DFT results

Cl substituting for Co at the coincidence interface of B20 CoSi(001) with two sheets of graphene, most stable site, one solute atom per 0.77 nm², matched at 4:15 surface cells, rotated by 15°, graphene strained by 0.8% and -3% by r2SCAN+rVV10 (remark: an idealized interface, with no sites tried inside the graphene; may not be fully relaxed; the host has moments that may be an artifact; the interface was relaxed in a higher electronic state) => nearest Si neighbour distance from the Cl solute 2.17 angstrom, nearest Co neighbour distance from the Cl solute 2.27 angstrom, nearest C neighbour distance from the Cl solute 2.74 angstrom, net Bader charge of the Cl solute -0.74 e, Voronoi volume of the Cl solute 19.6 Å^3
NH2/NH-terminated amorphous Si3N4 (4.3 NH2/nm², 4.3 NH/nm²), benzoic acid adsorbed, 1.16 nm² cell, gas at 10 Pa by transition-state theory on optB88-vdW//r2SCAN+rVV10 (remark: not checked against measurements; one patch of a glass that a learned potential made; the slab has a lower form) => log10 θ_mol,eq (fractional, non-reactive) at 250 °C -2.2
amorphous In-Ga-O with In:Ga = 1:1, In atom (with a share of the trapped electrons; neighbours O at 2.15, 2.24, 2.24, 2.30 and 2.44 Å; nearest metal Ga at 2.68 Å; 2.86 Å from the defect) at interstitial H (charge -1; as a hydroxyl; nearest metals Ga at 2.4 Å, Ga at 2.5 Å, Ga at 2.5 Å, Ga at 2.8 Å and In at 2.9 Å) by LAK on r2SCAN geometries (remark: such values missed their lab check, which had only other elements; a learned potential made the glass; it may ionize in a larger cell; metals trap two of the electrons, and in HSE06 such forms are almost never as stable as charge +1; includes a lasting rearrangement of the glass) => indium-115 quadrupolar coupling C_Q -311 MHz, EFG tensor asymmetry 0.71
SiF3I on Si-terminated tetragonal WSi2(112) by detailed balance with unit sticking on rev-vdW-DF2 (remark: this method missed its lab check on binding energies) => common logarithm of the desorption rate coefficient k_des in s⁻¹ at 200 °C 12.8, common logarithm of the desorption rate coefficient k_des in s⁻¹ at 300 °C 13.3, common logarithm of the desorption rate coefficient k_des in s⁻¹ at 400 °C 13.6
a-InGaZnO (In:Ga:Zn = 4:2:3), In atom (with a share of the trapped electrons; neighbours O at 2.13, 2.14, 2.14 and 2.32 Å; nearest metal Ga at 2.61 Å; 4.18 Å from the defect) at interstitial H (charge -1; as a hydroxyl; nearest metals Zn at 2.3 Å, Ga at 2.3 Å, Zn at 2.6 Å, Zn at 2.7 Å and In at 2.7 Å) by HSE06 ΔSCF on r2SCAN geometries (remark: not checked against measurements; a learned potential made the glass; metals trap two of the electrons, and in HSE06 such forms are almost never as stable as charge +1; without the cell's charged background, about 0.2 eV higher per unit of positive charge) => XPS chemical shift ΔEb of the In 3d level relative to its mean in the defect-free film -0.52 eV
clean monoclinic HfO2(-111), ordered monolayer of the phosphonic acid C11H26NO3P (R-PO(OH)2 → RPO3H* + H*, R = 11-aminoundecyl, H* on a surface anion), 4.58 molecules per nm², 2 per cell by rev-vdW-DF2 (remark: this kind of calculation missed its lab check; such changes were mostly too negative; a proton has passed between the heads, so the equation gives their average form) => work function change upon coating (vacuum level shift, no band bending) -1.85 eV
InGaZnO4 (amorphous, quench rate = 3 K/ps), In atom (bonded to 6 O at 2.06 to 2.23 Å), defect-free, quenched sample 2 by HSE06 on r2SCAN geometries (remark: such values missed their lab check, which had only other elements; a learned potential made the glass; the sign means little, as η is near 1) => indium-115 quadrupolar coupling C_Q -178 MHz
C2H5* dissociation into CH3CH* + H* on ScSi(010) (Sc/Si termination, c < a < b setting) by harmonic transition-state theory on RPBE//rev-vdW-DF2 => log10 kf(200 °C) in s⁻¹ -3.3, log10 kf(300 °C) in s⁻¹ -0.4, log10 kf(400 °C) in s⁻¹ 1.6, log10 of the reverse rate constant in s⁻¹ at 300 °C, per site at unit coverages 5.6
defect complex of an oxygen vacancy and an added hydrogen atom near the a-HfO2/a-InGaZn4O7 heterointerface, 5.4 Å into the amorphous HfO2 from interface 1 by HISS (remark: one site in one model; one charge is only metastable; the passivant doesn't stay bonded at the defect; the defect moves or rebonds away from this site; the same calculation in HSE06 missed its lab check) => +3/+1 trap level above the valence band edge of amorphous InGaZn4O7 4.49 eV
Mo(110), with half a layer of O in threefold hollows (2×1), C atom (bonded to 2 H and 2 C; one of 2 alike) of intact adsorbed butanal, coverage 0.89 per nm² by r2SCAN on r2SCAN+rVV10 geometries => net Bader charge of the carbon atom in the ground state 0.06 e, Bader atomic charge q(C) in the core-hole final state, hole charge counted -1.09 e, Bader electron gain ΔN of the adsorbate in response to core ionization (overestimates the transferred charge) 0.37, highest minus lowest initial-state C 1s core-level shift (CLS) among like atoms 0.08 eV
GaN, Co-for-Ga substitution (Co_Ga), charge -1, spin 3/2, about C3v symmetry, nucleus: Ga with 4 N at 1.94 to 1.95 Å, 5.17 Å from the atom with the most spin by HSE06 (remark: the isotropic part lacks core polarization) => principal value of A(⁶⁹Ga) closest to zero 0.34 MHz, middle principal value of A(⁶⁹Ga) by magnitude 0.34 MHz, largest-magnitude principal value of the ⁶⁹Ga hyperfine tensor 0.94 MHz
H-terminated InN(0001) apart from the reaction site, reaction CH3* → CH3(g) (desorption of a radical) at a surface In atom, H on three top atoms in four, a neighbouring In bears H, 1.30 nm² cell by r2SCAN+rVV10 => length of the In-C bond before it breaks 2.17 Å